First-principles data

compound	case	method	remark	result
uncoated RuAl(110) substrate	ordered monolayer of the carboxylic acid C12H24O3 (R-COOH → RCOO* + ½ H2, R = 11-hydroxyundecyl), 3.19 molecules per nm², 2 per cell	optB88-vdW on rev-vdW-DF2 geometries	this kind of calculation missed its lab check; r2SCAN+rVV10's magnetism here may be an artefact; such changes were mostly too negative; noisy by about 0.05 eV	change in work function on coating -1.06 eV
bare Re(0001)	ordered monolayer of the carboxylic acid C9H18O2 (R-COOH → RCOO* + ½ H2, R = octyl), 3.81 molecules per nm², 1 per cell	r²SCAN+rVV10 on rev-vdW-DF2 geometries	this kind of calculation missed its lab check; such changes were mostly too negative	change in work function on coating -1.76 eV
bare Au(111) substrate	ordered monolayer of the alkyne C14H26 (R-C≡CH → RCC* + ½ H2, R = dodecyl), 3.92 molecules per nm², 2 per cell	rev-vdW-DF2	this kind of calculation missed its lab check; such changes were mostly too negative; without the herringbone reconstruction	change in work function on coating -1.93 eV
bare hexagonal La2O3(0001)	ordered monolayer of the amine C12H27N (R-NH2 → RNH2*, R = dodecyl), 4.99 molecules per nm², 2 per cell	rev-vdW-DF2	this kind of calculation missed its lab check; such changes were mostly too negative	change in work function on coating (the step in the vacuum level, with no band bending) -1.42 eV
bare tetragonal SrTiO3(001), SrO-ended	ordered monolayer of the phosphonic acid C4H11O3P (R-PO(OH)2 → RPO3H* + H*, R = butyl, H* on a surface anion), 2.2 molecules per nm², 2 per cell	r²SCAN+rVV10 on rev-vdW-DF2 geometries	this kind of calculation missed its lab check; such changes were mostly too negative; protons moved, so the layer isn't quite the equation's product; includes a rearrangement of the surface	change in work function on coating (the step in the vacuum level, with no band bending) 2.04 eV
bare Ni(111) substrate	ordered monolayer of the phosphonic acid C11H25O4P (R-PO(OH)2 → RPO3H* + ½ H2, R = 11-hydroxyundecyl), 3.21 molecules per nm², 1 per cell	BEEF-vdW on rev-vdW-DF2 geometries	this kind of calculation missed its lab check; such changes were mostly too negative	change in work function on coating -0.95 eV
clean monoclinic ZrO2(-111)	ordered monolayer of the phosphonic acid C12H24F3O3P (R-PO(OH)2 → RPO3H* + H*, R = 12,12,12-trifluorododecyl, H* on a surface anion), 2.25 molecules per nm², 1 per cell	rev-vdW-DF2	this kind of calculation missed its lab check; such changes were mostly too negative; protons moved, so the layer isn't quite the equation's product	change in work function on coating (the step in the vacuum level, with no band bending) -0.02 eV
uncoated MgO(100) substrate	ordered monolayer of the phosphonic acid C12H27O3P (R-PO(OH)2 → RPO3H* + H*, R = dodecyl, H* on a surface anion), 3.79 molecules per nm², 1 per cell	rev-vdW-DF2	this kind of calculation missed its lab check; such changes were mostly too negative	change in work function on coating (the step in the vacuum level, with no band bending) 0.97 eV
OH-covered (0001) face of α-Al2O3 bearing 15.3 bridging OH groups per square nanometre	ordered monolayer of the aminosilane C15H33NSi (O-H* + R-SiMe2(NMe2) → O-SiMe2R* + HNMe2, R = undec-10-enyl), 2.56 molecules per nm², 2 per cell	optB88-vdW on rev-vdW-DF2 geometries	this kind of calculation missed its lab check; such changes were mostly too negative	change in work function on coating (the step in the vacuum level, with no band bending) 0.42 eV
clean monoclinic HfO2(001)	ordered monolayer of the sulfonic acid C6H6O3S (R-SO3H → RSO3* + H*, R = phenyl, H* on a surface anion), 2.53 molecules per nm², 2 per cell	r²SCAN+rVV10 on rev-vdW-DF2 geometries	this kind of calculation missed its lab check; such changes were mostly too negative; the surface may rebuild to a lower form; includes a rearrangement of the surface	change in work function on coating (the step in the vacuum level, with no band bending) -0.88 eV
bare ZnO(10-10) in the wurtzite structure	ordered monolayer of the amine C6H7N (R-NH2 → RNH2*, R = phenyl), 2.98 molecules per nm², 1 per cell	rev-vdW-DF2	this kind of calculation missed its lab check; such changes were mostly too negative	change in work function on coating (the step in the vacuum level, with no band bending) -1.51 eV
rutile GeO2, clean (110) surface	ordered monolayer of the phosphonic acid C8H19O3P (R-PO(OH)2 → RPO3H* + H*, R = octyl, H* on a surface anion), 4.2 molecules per nm², 3 per cell	BEEF-vdW on rev-vdW-DF2 geometries	this kind of calculation missed its lab check; sensitive to the slab's thickness; such changes were mostly too negative; not every molecule is bonded to the surface; a proton has passed between the heads, so the equation gives their average form	change in work function on coating (the step in the vacuum level, with no band bending) -2.34 eV
rutile SnO2, clean (110) surface	ordered monolayer of the sulfonic acid C18H38O3S (R-SO3H → RSO3* + H*, R = octadecyl, H* on a surface anion), 2.33 molecules per nm², 1 per cell	r²SCAN+rVV10 on rev-vdW-DF2 geometries	this kind of calculation missed its lab check; sensitive to the slab's thickness; such changes were mostly too negative	change in work function on coating (the step in the vacuum level, with no band bending) -1.22 eV
uncoated NiAl(110) substrate	ordered monolayer of the carboxylic acid C13H26O2 (R-COOH → RCOO* + ½ H2, R = dodecyl), 3.46 molecules per nm², 2 per cell	rev-vdW-DF2	this kind of calculation missed its lab check; such changes were mostly too negative	change in work function on coating -1.58 eV
bare Al(111) substrate	ordered monolayer of the amine C10H6F17N (R-NH2 → RNH2*, R = 1H,1H,2H,2H-perfluorodecyl), 2.42 molecules per nm², 1 per cell	BEEF-vdW on rev-vdW-DF2 geometries	this kind of calculation missed its lab check; such changes were mostly too negative; a thicker slab binds a little more weakly	change in work function on coating -1.15 eV
β-Si3N4(0001) substrate with 6.0 OH sites/nm² and 6.0 NH sites/nm²	ordered monolayer of the silanetriol C12H25F3O3Si (O-H* + R-Si(OH)3 → O-Si(OH)2R* + H2O, R = 12,12,12-trifluorododecyl), 4 molecules per nm², 2 per cell	optB88-vdW on rev-vdW-DF2 geometries	this kind of calculation missed its lab check; such changes were mostly too negative; the silanes aren't cross-linked	change in work function on coating (the step in the vacuum level, with no band bending) 0.66 eV
bare Pt(111) substrate	ordered monolayer of the sulfonic acid C12H26O3S (R-SO3H → RSO3* + ½ H2, R = dodecyl), 4.28 molecules per nm², 2 per cell	rev-vdW-DF2	this kind of calculation missed its lab check; such changes were mostly too negative; includes a rearrangement of the surface	change in work function on coating -2.72 eV
bare CoSi2(111), ending in a Si-Co-Si trilayer	ordered monolayer of the carboxylic acid C13H26O2 (R-COOH → RCOO* + ½ H2, R = dodecyl), 4.1 molecules per nm², 2 per cell	BEEF-vdW on rev-vdW-DF2 geometries	this kind of calculation missed its lab check; such changes were mostly too negative	change in work function on coating -2.55 eV
bare Ag(111) substrate	ordered monolayer of the carboxylic acid C7H5F9O2 (R-COOH → RCOO* + ½ H2, R = 1H,1H,2H,2H-perfluorohexyl), 2.78 molecules per nm², 1 per cell	rev-vdW-DF2	this kind of calculation missed its lab check; such changes were mostly too negative	change in work function on coating 1.18 eV
clean β-Ga2O3(010)	ordered monolayer of the carboxylic acid C19H38O2 (R-COOH → RCOO* + H*, R = octadecyl, H* on a surface anion), 1.46 molecules per nm², 1 per cell	rev-vdW-DF2	this kind of calculation missed its lab check; such changes were mostly too negative	change in work function on coating (the step in the vacuum level, with no band bending) -1.28 eV
bare GaN(10-10)	ordered monolayer of the carboxylic acid C8H8O2 (R-COOH → RCOO* + H*, R = benzyl, H* on a surface anion), 2.43 molecules per nm², 2 per cell	r²SCAN+rVV10 on rev-vdW-DF2 geometries	this kind of calculation missed its lab check; such changes were mostly too negative	change in work function on coating (the step in the vacuum level, with no band bending) -1.25 eV
bare Ti(0001) substrate	ordered monolayer of the phosphonic acid C8H19O3P (R-PO(OH)2 → RPO3H* + ½ H2, R = octyl), 4.49 molecules per nm², 1 per cell	BEEF-vdW on rev-vdW-DF2 geometries	this kind of calculation missed its lab check; r2SCAN+rVV10's magnetism here may be an artefact; such changes were mostly too negative; without spin, though the layer may be magnetic	change in work function on coating -2.05 eV
bare AlN(10-10)	ordered monolayer of the phosphonic acid C12H11O3P (R-PO(OH)2 → RPO3H* + H*, R = biphenyl-4-yl, H* on a surface anion), 4.32 molecules per nm², 2 per cell	rev-vdW-DF2	this kind of calculation missed its lab check; such changes were mostly too negative; protons moved, so the layer isn't quite the equation's product; the molecules pull a cation off the surface, and may etch it	change in work function on coating (the step in the vacuum level, with no band bending) -1.46 eV
bare Rh(111) substrate	ordered monolayer of the carboxylic acid C12H25NO2 (R-COOH → RCOO* + ½ H2, R = 11-aminoundecyl), 5.36 molecules per nm², 1 per cell	rev-vdW-DF2	this kind of calculation missed its lab check; such changes were mostly too negative	change in work function on coating -2.16 eV